First-principles data

According to DFT (r2SCAN), an O atom (bonded to 3 In and 1 Ga; 3.07 Å from the defect) at an O vacancy holding one H (charge +1; as H on metal; the missing O was bonded to 3 In; nearest metals In at 1.9 Å, In at 2.2 Å, In at 2.3 Å, Ga at 2.9 Å and Ga at 3.5 Å) in amorphous InGaZnO4 (cooled at 3 K/ps) (remark: not checked against measurements; a learned potential made the glass; without the cell's charged background, about 0.2 eV higher per unit of positive charge; with the core hole its sign may differ) has an initial-state O 1s core-level shift (CLS) from the mean O binding energy in the defect-free film of -0.04 eV and an O 1s binding energy shift without final-state effects, relative to the same atom in the absence of the defect of -0.03 eV.

At the DFT (r2SCAN) level, a substitutional fluorine dopant in Ge shows a fluorine Bader net charge at a total defect charge of 0 of -0.79 e, a fluorine Bader net charge at a total defect charge of -1 of -0.80 e and a fluorine Bader net charge at a total defect charge of -3 of -0.79 e.

According to r2SCAN-D4/SMD//B3LYP-D4, the aqueous cleavage of the Ge-O bond of GeH3-OH by H2O2 (keeping its O-O bond) (3 extra explicit H2O, [etchant] = 1 M, associative pathway) (remark: this method missed its lab check) has a ΔG_RC relative to isolated reactants (T = 25 °C) of 15.1 kJ mol⁻¹, a relative Gibbs free energy of TS1 (Ge-O bond forming and 4 H transfers, 25 °C, separated reactants set to zero) of 68.2 kJ mol⁻¹, a free energy of the adduct intermediate relative to the isolated reactants at 25 °C of 25.4 kJ mol⁻¹ and a ΔG of the product complex vs. separated reactants (25 °C) of 17.0 kJ mol⁻¹.

At the r2SCAN+rVV10 level, a 2-atom Ir cluster on α-cristobalite SiO2(101) at 4.9 F nm⁻² (most stable structure located, not reacted with the substrate) (remark: this method missed its lab check; rests on an intact structure that is metastable against reacting with the surface) shows an excess energy per atom relative to the bulk metal of 5.04 eV and an E_b/n relative to isolated gas-phase atoms (positive = bound) of 2.54 eV.